First-principles data

Compound  System  Theory  Remark  Result
p(2×1)-O/Mo(110) (0.5 ML, threefold hollow)  surface Mo atom (bonded to 2 O and 10 Mo, and to O of the adsorbate; 1.1 Å below the adsorbate-free surface's top heavy atom) beside intact adsorbed iPrOH, coverage 0.89 per nm²  r2SCAN+rVV10  -  shortest bond length Mo-O 2.04 Å; longest bond length Mo-O 2.09 Å; shortest bond length Mo-Mo 2.59 Å; longest bond length Mo-Mo 3.17 Å; bond length Mo-O (to the adsorbate) 2.42 Å
monoclinic ZrO$_2$(001) hydroxylated to 7.5 bridged OH groups/nm²  Mo atom (in ClMoO2; bonded to 2 O and Cl, and to 3 O of the surface) of the adsorbed product of the step O-H* + MoO2Cl2 → O-MoO2Cl* + HCl, coverage 0.93 per nm²  r2SCAN+rVV10  the product may have lower forms  shortest bond length Mo-O 1.69 Å; longest bond length Mo-O 1.75 Å; bond length Mo-Cl 2.39 Å; shortest bond length Mo-O (to the surface) 1.97 Å; longest bond length Mo-O (to the surface) 2.22 Å; height above the adsorbate-free surface's top heavy atom 0.9 Å
2×1-reconstructed Si(100) slab with both atoms of every dimer singly F-terminated  Mo atom (bonded to 2 O and 2 Cl) of intact adsorbed MoO2Cl2, coverage 0.85 per nm²  r2SCAN+rVV10  a bond of the surface opens  shortest bond length Mo-O 1.66 Å; longest bond length Mo-O 1.96 Å; shortest bond length Mo-Cl 2.25 Å; longest bond length Mo-Cl 2.26 Å; height above the adsorbate-free surface's top heavy atom 0.9 Å